rev-vdW-DF2 gives hexafluorobutadiene adsorbed on bare Mo(110) (coverage 0.89 per nm², reacted: split into C4F4 (on Mo) and 2 × F (on Mo), 2 C-F bonds opened) (remark: the same calculation in r2SCAN+rVV10 missed its lab check; other products may be lower) a reactive adsorption energy relative to the gas-phase molecule (negative = exothermic) of -7.02 eV.
HSE06 (relaxed in HSE06) gives a-InGaZnO (In:Ga:Zn = 2:2:1) with one O atom replaced by Cl (at an O site originally bonded to Ga at 1.93 Å, In at 2.09 Å, Zn at 2.15 Å, In at 2.15 Å) (remark: a learned potential made the glass; not checked against measurements; one site in one model; includes a lasting rearrangement of the glass) a (+/-) thermodynamic transition level below the conduction band edge of -0.35 eV.
RPBE//r2SCAN+rVV10 gives an inhibitor layer of (dimethylamino)trimethylsilane (bound by SiMe3(NMe2) → SiC5H14N* + ½ H2) on clean Cu(110) (1.08 nm² cell) (remark: r2SCAN+rVV10 missed its lab check on layers' densities and losses) a coverage-dependent reaction energy per added molecule (0 to 0.9 molecules per nm²) of 1.06 eV, a coverage-dependent reaction energy per added molecule (0.9 to 1.9 molecules per nm²) of 1.43 eV and a coverage-dependent reaction energy per added molecule (1.9 to 2.8 molecules per nm²) of 2.46 eV.
CCSD(T)//ωB97X-D3(BJ) predicts that the gas-phase dissociative electron attachment e⁻ + AlH2(nBu) → AlH(nBu) + H⁻ (remark: not checked against measurements) has a thermodynamic threshold energy at 0 K of 2.90 eV.
DFT (r2SCAN) predicts that Si on Nb's site in B-Nb2O5 (C2/c) (remark: the spin is unsure) has a number of unpaired spins in charge state +3 of 2, a number of unpaired spins in charge state -1 of 0.0 and a Si local moment for q = +3 (PAW sphere) of 0.00 μB.
RPBE on rev-vdW-DF2 geometries gives single V atom on freestanding 1H-TaS2 monolayer with one S vacancy in the top S layer (remark: not checked against measurements) a top-to-bottom penetration barrier (Eb) from the as-landed adsorbed state of 1.96 eV and an Eb(bottom→top) through the sheet, referenced to the landing site of 2.03 eV.
ωB97M-V/SMD//B3LYP-D4 with 12 explicit outer waters and a learned potential's vibrations gives the aqueous conversion of [Ta(SO4)2(OH)(H2O)3] (dodecahedral, singlet, ligand bound by 4 sulfuryl O) to [Ta(SO4)2(OH)(H2O)4] (pentagonal bipyramidal, singlet, ligand bound by 2 sulfuryl O) (balanced by liquid water; ligand, in any protonation state: sulfate) (remark: not checked against measurements; unsure by about 10 kJ/mol) a change in standard Gibbs free energy at 25 °C of 19.0 kJ mol⁻¹.
r2SCAN+rVV10//rev-vdW-DF2 predicts that SiH2Cl2 on the Si-terminated IrSi(011) surface (axes b < a < c) (remark: the same calculation in rev-vdW-DF2 missed its lab check; some starts fell apart, so it may be short-lived) has an adsorption energy E_ads (negative = bound) of -0.51 eV and a formation energy w.r.t. HCl(g) + SiH4(g) + H2(g) of -2.18 eV.
DFT (r2SCAN) gives calcium incorporated on the hafnium sublattice in ferroelectric orthorhombic HfO2 a nearest-neighbor Ca-O distance (charge state 0) of 2.13 angstrom, a displacement of Ca from the lattice site in charge state 0 of 0.24 angstrom, a nearest-neighbor Ca-O distance (charge state -1) of 2.23 angstrom, a displacement of Ca from the lattice site in charge state -1 of 0.06 angstrom, a nearest-neighbor Ca-O distance (charge state -2) of 2.20 angstrom and a displacement of Ca from the lattice site in charge state -2 of 0.06 angstrom.
scalar-relativistic MP2 predicts that a two-atom system of uncharged Br and Sr in free space (lowest electronic state found, relative to the separate atoms) (remark: not checked against measurements) has an interatomic potential energy U(r) at r = 1.4 Å of 41.26 eV, an interatomic potential energy U(r) at r = 1.5 Å of 28.74 eV, an interatomic potential energy U(r) at r = 1.6 Å of 19.28 eV, an interatomic potential energy U(r) at r = 1.8 Å of 7.569 eV, an interatomic potential energy U(r) at r = 2 Å of 1.410 eV and an interatomic potential energy U(r) at r = 2.2 Å of -1.726 eV.
HSE06 on r2SCAN geometries predicts that an O atom (bonded to 2 In and 1 Ga; 2.83 Å from the defect) at an O vacancy holding two H (charge +2; as one H on metal and a hydroxyl; the missing O was bonded to 3 In and 1 Ga; nearest metals Ga at 1.9 Å, In at 2.3 Å, In at 2.4 Å, In at 2.6 Å and In at 3.5 Å) in underdense amorphous InGaZnO4 of density 5.53 g/cm³ (remark: such values missed their lab check; a learned potential made the glass; includes a lasting rearrangement of the glass; the sign means little, as η is near 1) has a ¹⁷O QCC (C_Q) of 4.63 MHz.
harmonic transition-state theory on RPBE//rev-vdW-DF2 predicts that scission of surface-bound Al(CH2CHCH2)(CH3)2 into surface-bound Al(CH3)2 and CH2CHCH2 on the Al/Co termination of CoAl(110) (remark: a bond is so stretched that an adsorbate may be little more than its pieces; only an estimate, as no saddle converged) has a 200 °C forward rate constant, log10(k/s⁻¹) of 13.0, a 300 °C forward rate constant, log10(k/s⁻¹) of 13.1 and a 400 °C forward rate constant, log10(k/s⁻¹) of 13.1.
r2SCAN ΔSCF on r2SCAN+rVV10 geometries gives a surface Ru atom (bonded to 6 Al and 4 Ru, and to O and C of the adsorbate; 0.1 Å above the adsorbate-free surface's top heavy atom) beside reacted Co(CO)3(NO) (split into C2CoNO3 (on Al and Ru) and CO (on Ru)) on bare RuAl(110) (coverage 1.00 per nm²) (remark: its lab check passed, but had no case like this; other products may be lower) a Ru 3d5/2 CLS relative to the substrate component of 0.10 eV, an initial-state contribution to the substrate-referenced ruthenium 3d5/2 binding-energy shift of 0.22 eV and a final-state contribution to the Ru 3d5/2 core-level shift relative to the substrate peak of -0.12 eV.
r2SCAN+rVV10 gives iPrOH adsorbed on bare AlN(10-10) (coverage 1.08 per nm², intact) (remark: not checked against measurements; at best metastable, as a reacted form is lower in r2SCAN+rVV10) an adsorption energy (negative if bound) of -1.79 eV.
transition-state theory on HSE06-D3(BJ)//r2SCAN+rVV10 predicts that the reaction O-[C4H12NSi]* + MoCl5 → O-MoCl4* + [C4H12NSi]Cl* at a full inhibitor layer of bis(dimethylamino)dimethylsilane (bound by SiMe2(NMe2)2 + H* → SiC4H12N* + C2H7N; 2.0 per nm²), less one molecule per cell, on amorphous TiO2 with 4.1 OH per nm² (1.46 nm² cell, gas at 10 Pa) (remark: not checked against measurements; an unconfirmed saddle; one patch of a glass that a learned potential made; the product can fall back, so it assumes a further step that takes 1 s; with estimated vibrations) has a common logarithm of the net per-site reaction rate in s⁻¹ at 250 °C, competition from other reactions ignored of -5.2, a common logarithm of the net per-site reaction rate in s⁻¹ at 400 °C, competition from other reactions ignored of -5.5 and a common logarithm of the net per-site reaction rate in s⁻¹ at 550 °C, competition from other reactions ignored of -7.0.
rev-vdW-DF2 predicts that the reaction MoHCp2* → MoCp2* + H* on Si-terminated Mo3Si(110) (remark: this method missed its lab check) has a forward activation barrier from the adsorbed reactant of 0.51 eV.